DFT results

La6Sn2NO in Fm-3m, C substituting for N, 1 in 4 / r2SCAN+SOC / substitutional energy: 2.4 eV
Nb4WMo3 in P4/mmm, No. 123, substitutional Ta on the Mo site (site 1 of 2), site fraction 1/12 / PET-OMat-S (machine-learned potential) / substitutional energy: 0.2 eV
La3Ru in Pnma, No. 62, substitutional Os on the Ru site, site fraction 1/8 / AM05 (remark: doubtful: it includes the strain energy of another functional's geometry) / substitutional energy: 0.4 eV
1T-HfSe2 in P-3m1, No. 164, substitutional S on the Se site, site fraction 1/18 / SCAN+rVV10 / substitutional energy: -0.5 eV
Ti2VO6 in C222, No. 21, substitutional Pd on the vanadium site, site fraction 1/4 / DFT-HSE06 / substitutional energy: 6.6 eV
RbIO3 in Pmn21, No. 31, substitutional F on the O site (2-fold site), site fraction 1/24 / DFT-HSE06 / substitutional energy: -0.7 eV
Mg2Rh6C in Fm-3m, No. 225, substitutional Ge on the C site, site fraction 1/4 / PET-OMat-S (machine-learned potential) / substitutional energy: 1.3 eV
lithium niobite (LiNbO2), substitutional Ce on the Nb site, site fraction 1/8 / DFT-r2SCAN / substitutional energy: 2.0 eV
ZnIn2SnAs4 in I-42m, No. 121, substitutional Te on the As site, site fraction 1/16 / BEEF-vdW (remark: doubtful: it includes the strain energy of another functional's geometry) / substitutional energy: 0.2 eV
orthorhombic LaGaO3, substitutional Y on the La site, site fraction 1/8 / DFT-HSE06 (remark: doubtful: it includes the strain energy of another functional's geometry) / substitutional energy: 0.1 eV
MgCd7Te8 in Cm, No. 8, substitutional S on the Te site (site 3 of 8), site fraction 1/24 / r2SCAN+D4+SOC (remark: doubtful: it includes the strain energy of another functional's geometry) / substitutional energy: -0.4 eV
K2ScTlI6 in R3, No. 146, substitutional Br on the I site (site 2 of 2), site fraction 1/24 / DFT (LDA) (remark: doubtful: it includes the strain energy of another functional's geometry) / substitutional energy: -0.5 eV
YZrN2 in P4/mmm, No. 123, substitutional In on the Y site, site fraction 1/8 / DFT-PBEsol / substitutional energy: 4.6 eV
Ti3B4 in C2/m, No. 12, substitutional Na on the Ti site (7-fold site), site fraction 1/15 / DFT-PBEsol / substitutional energy: 5.1 eV
211 MAX phase Nb2AlC, substitutional Ag on the Al site, site fraction 1/8 / r2SCAN+SOC (remark: doubtful: it includes the strain energy of another functional's geometry) / substitutional energy: 1.6 eV
LiNbO3-type MgTiO3 in R3c, Bi substituting for Ti, 1 in 8 / optB88-vdW (remark: doubtful: it includes the strain energy of another functional's geometry) / substitutional energy: 8.2 eV